According to DFT-HSE06, Cs2Rb2Na8As3P (space group Fmm2) has an energy of formation of -0.40 eV per atom.
According to SevenNet-l3i5 (machine-learned potential), Zr3Ni2Si4 (space group C2/m) has a bulk modulus of 159 GPa.
At the AM05 level, an Ir substitutional in hcp nickel (x_Ir = 6.25%) shows a density of states within about 0.4 eV of the Fermi level of 1.646 states/eV per atom, a spin polarisation near the Fermi level of -56.63 %, a net spin moment of the cell of 9.818 μB and a largest spin moment on one atom of 0.682 μB.
According to DFT-r2SCAN, Mn5Si3 (space group P6_3/mcm) has a density of states within about 0.4 eV of the Fermi level of 0.928 states/eV per atom.
At the vdW-DF-cx level, V2GaC (space group P6_3/mmc) shows a density of states within about 0.4 eV of the Fermi level of 0.569 states/eV per atom.
At the DFT-r2SCAN level, the (110) surface of Ca5Zn4Ge (space group P4/mmm) (7.6 Å film) shows a surface energy of 0.75 J/m².
At the r²SCAN-L level, a Bi dopant on a Nb site in Ti3NbN4 (space group Pm-3m) (1 of 4 replaced) shows a density of states within about 0.4 eV of the Fermi level of 0.433 states/eV per atom.
At the PET-OMat-S (machine-learned potential) level, the (100) surface plane of CaMgCu (space group P4/nmm) (16.9 Å thick layer) shows a surface energy of 0.67 J/m².
According to vdW-DF-C09, HfTiMoNi (space group P4mm) has an energy of formation of -0.28 eV per atom.
At the DFT-r2SCAN level, a (110)-oriented film of SrMnZrN3 (~9 Å thick, indexed on the ordered crystal's axes, outermost Sr replaced by Pb) shows a largest spin moment on one atom of 3.605 μB.
At the MEAM (force field) level, TiV3 (space group P4/nmm) shows an elastic constant C44 of 72.65 GPa and a Poisson's ratio (Hill average) of 0.258.
According to HSE12s, the (010) surface plane of PtPd5GeSi2 (space group Amm2) (11.2 Å thick layer) (remark: doubtful: it includes the strain energy of another functional's geometry) has a surface energy of 1.42 J/m².